Simulation summary

Q: What does LAK on r2SCAN geometries give for an O atom (bonded to 1 In and 2 Ga at 1.80 to 2.15 Å) in amorphous InGaO_x (In/Ga = 1/2) (defect-free, quenched sample 6) (remark: such values missed their lab check; a learned potential made the glass)?
A: The C_Q(¹⁷O) is 5.12 MHz.

Q: What does HSE06 on r2SCAN geometries give for an O atom (bonded to 2 In and 2 Ga; 3.27 Å from the defect) at an O vacancy holding one H (charge +1; as H on metal; the missing O was bonded to 1 In, 1 Ga and 1 Zn; nearest metals Ga at 1.7 Å, In at 2.0 Å, Zn at 3.2 Å, Ga at 3.2 Å and In at 3.7 Å) in amorphous mixed oxide of indium, gallium and zinc in the atomic proportions 3:2:1 (remark: such values missed their lab check; a learned potential made the glass; includes a lasting rearrangement of the glass; the sign means little, as η is near 1)?
A: The C_Q(¹⁷O) is 3.65 MHz.